Calculated properties

crystal & space group & system & theory & remark & result \\
\hline
HfGeSi$_{4}$N$_{8}$ & I$\bar{4}$ & neutral interstitial hydrogen atom (H$_\text{i}$), 28-atom supercell & DFT (PBEsol) & - & largest shift of a host atom 0.334 Å \\
hexagonal-diamond germanium(11$\bar{2}$0) & P6$_{3}$/mmc & H-passivated thin film, t = 10.0 Å & PW91 & - & ionization energy 4.52 eV \\
Cd$_{2}$MgZnS$_{3}$Te & Pm & thallium substitutional on cadmium (Tl$_\text{Cd}$) (next to 3 S and 1 Te), 1/8 substitution & DFT (r2SCAN) & - & substitution energy 1.63 eV \\
Hf$_{3}$TiO$_{8}$ & P$\bar{4}$3m & neutral hafnium monovacancy (V$_\text{Hf}$), supercell size: 24 atoms, reference: pure elements & DFT (r2SCAN) & doubtful: it includes the strain energy of another functional's geometry & defect formation energy 17.95 eV \\